{"compound": "amorphous SiO2 film surface with an areal OH density of 4.1/nm²", "system": "RuO4 adsorbed on a full inhibitor layer of 1,3-dimethylimidazol-2-ylidene (bound by IMe + H* → C5H9N2*; 0.7 per nm²), 1.45 nm² cell", "method": "r2SCAN+rVV10", "remark": "not checked against measurements; one patch of a glass that a learned potential made; the slab has a lower form", "non-dissociative adsorption energy (negative if bound) [eV]": -0.69}
{"compound": "bare (100) face of TiN", "system": "reaction [C4H9S]* + Hf(NMe2)4 → NMe2* + [C4H9S]Hf(NMe2)3 (Hf(NMe2)4 = tetrakis(dimethylamido)hafnium) at a full inhibitor layer of butanethiol (bound by BuSH → C4H9S* + ½ H2; 5.6 per nm²), 1.78 nm² cell", "method": "rev-vdW-DF2//r2SCAN+rVV10", "remark": "not checked against measurements; from a constrained structure, not a true saddle; the reference layer relaxed to a lower form", "transition-state energy relative to the separated reactants [eV]": 6.74}
{"compound": "one Co atom on free-standing monolayer h-BN with a single B vacancy whose 3 rim atoms are replaced by O", "method": "r2SCAN+rVV10", "remark": "not checked against measurements; assumes that the spin changes freely", "penetration barrier through the sheet from the landing site [eV]": 2.05}
{"compound": "the reaction CHOH* → HCO* + H* on Si-terminated NbSi2(10-12)", "method": "harmonic transition-state theory on optB88-vdW//rev-vdW-DF2", "remark": "the same calculation in rev-vdW-DF2 missed its lab check on barriers; the surface itself rearranges", "log10(k1/s⁻¹), forward step, T = 200 °C": 9.6, "log10(k1/s⁻¹), forward step, T = 300 °C": 10.2, "log10(k1/s⁻¹), forward step, T = 400 °C": 10.7, "log₁₀(k_−1/s⁻¹), reverse step, per site with θ = 1 for each reacting adsorbate, T = 300 °C": 3.3}
{"compound": "Si", "system": "Li at an interstitial site", "method": "r2SCAN", "remark": "may be far off, from a poor partition", "Bader charge on Li for defect charge state q = +1 [e]": 0.85}
{"compound": "hydrogen abstraction from CH3CH2OH* by hfac* yielding CH3CH2O* and Hhfac* on the (0001) face of ruthenium", "system": "Hhfac: hexafluoroacetylacetone (enol), hfac: hexafluoroacetylacetonate", "method": "rev-vdW-DF2", "remark": "not checked against measurements", "reaction energy E_rxn, non-interacting separate adsorbates [eV]": -0.28}
{"compound": "4H-SiC", "space_group": "P63mc", "system": "interstitial Fe, net spin 3 μB at charge +1 and 2 μB at charge 0, in a metastable form at charge +1", "method": "DD-r2SCAN", "remark": "such values missed their lab check", "classical (Franck-Condon) emission energy for radiative electron capture at charge +1 [eV]": 1.35, "E_opt (vertical), electron photoionization to the conduction band from charge 0 [eV]": 2.12, "vertical emission energy for radiative capture of a hole by the defect in charge state 0 [eV]": 1.38, "vertical optical ionization energy, hole to the valence band, initial charge state +1 [eV]": 2.15}
{"compound": "bare amorphous InGaZnO4", "system": "surface Zn atom (bonded to H and 3 O; 1.1 Å below the adsorbate-free surface's top heavy atom) beside intact adsorbed SiH2I2, coverage 0.86 per nm²", "method": "PBEsol ΔSCF on r2SCAN+rVV10 geometries", "remark": "its lab check passed, but had no case like this; one small patch, and a learned potential made the glass; its calibration, in a metal, may not carry over; at best metastable, as a reacted form is lower", "EB(Zn 2p3/2) (adsorbate-free surface E_vac = 0, calibrated to one experimental line) [eV]": 1028.25}
{"compound": "polar o-ZrO2 with 12.5% of the cations replaced by Cr and 3.12% of the O sites left vacant as compensation", "system": "stress-free, one quasi-random Zr28Cr4O62 cell, single domain, axis 1 the long one and 3 along the polarization as counted from fluorite", "method": "PBEsol", "remark": "not checked against measurements", "stiffness coefficient C11 [GPa]": 330, "stiffness coefficient C22 [GPa]": 352, "stiffness coefficient C33 [GPa]": 357, "stiffness coefficient C23 [GPa]": 131, "stiffness coefficient C13 [GPa]": 114, "stiffness coefficient C12 [GPa]": 142}
{"compound": "Rh(C2H4)2Cp adsorbed on Rh(111)", "method": "detailed balance with unit sticking on optB88-vdW//rev-vdW-DF2", "remark": "the same calculation in rev-vdW-DF2 missed its lab check on binding energies", "log10 k_des (s⁻¹) at 200 °C": 3.0, "log10 k_des (s⁻¹) at 300 °C": 5.5, "log10 k_des (s⁻¹) at 400 °C": 7.2}
{"compound": "orthorhombic Ni2 Si1", "space_group": "Pnma, No. 62", "system": "substitutional Cu impurity at the Ni site, the 4c Ni site whose nearest neighbor is Si at 2.29 Å", "method": "RPBE", "remark": "not checked against measurements", "E_f − E_f,min for Cu sites, Ni-rich limit bounded by zero native defect formation energy [eV]": 1.05, "E_f − E_f,min for Cu sites, Si-rich limit bounded by zero native defect formation energy [eV]": 0.12, "formation energy above that of the most favorable Cu site, for chemical potentials at the middle of their allowed range [eV]": 0.12}
{"compound": "acid hydrolysis of the Si–N bond of Si(OH)2-NH in the Si(OH)2NH(SiH2NH)2 ring (silicon nitride cluster model) with H3O⁺ in aqueous solution", "system": "3 further explicit waters, etchant at 1 mol/L, associative path", "method": "B3LYP-D4/C-PCM", "remark": "this method missed its lab check; ωB97M-V's Si-N barriers are far below those from measured etch rates", "Gibbs free energy at 25 °C of the upper point relative to the lower point (points taken from the ωB97M-V barrier) [kJ mol⁻¹]": 52.3}
{"compound": "reaction Si(OH)F2-OH + HF + H3O⁺ (Si–O cleavage, aq)", "system": "3 further explicit waters, etchant at 1 mol/L, its parts already together, associative path", "method": "r2SCAN-D4/SMD//B3LYP-D4", "remark": "this method missed its lab check; the change with temperature is unreliable", "log10(k_Eyring/s⁻¹) per bond at 80 °C with 1 mol/L pre-associated etchant": 5.0}
{"compound": "GaEt3 adsorbed on amorphous Al2O3 with 7.2 OH per nm²", "system": "coverage 0.90 per nm², intact", "method": "HSE06-D3//r2SCAN+rVV10", "remark": "not checked against measurements; one small patch, and a learned potential made the glass; the surface is metastable, as it has a lower form", "adsorption energy, defined as E(adsorbate/surface) − E(surface) − E(free adsorbate) [eV]": -1.49}
{"compound": "bare Ge(100), with buckled dimers (p(2×2))", "system": "surface Ge atom (bonded to H and 3 Ge; 0.4 Å below the adsorbate-free surface's top heavy atom) beside reacted GeH4 (split into GeH3 (on Ge) and H (on Ge)), coverage 0.78 per nm²", "method": "HSE06 ΔSCF on r2SCAN+rVV10 geometries", "remark": "its lab check passed, but had no case like this; a 3p hole stands in for the 3d one; other products may be lower", "EB(Ge 3d5/2) (adsorbate-free surface E_vac = 0, calibrated to one experimental line) [eV]": 33.45, "binding energy offset of the germanium 3d5/2 photoemission peak from the substrate's own peak [eV]": -0.37}
{"compound": "h-BN-like ZnO with 8.33% Ca substitution on the cation sublattice, layers constrained to be planar", "system": "stress-free, one quasi-random Zn44Ca4O48 cell", "method": "HSE06 on r2SCAN+rVV10 geometries", "remark": "this method missed its lab check", "calculated band gap (counting any defect levels) [eV]": 2.83}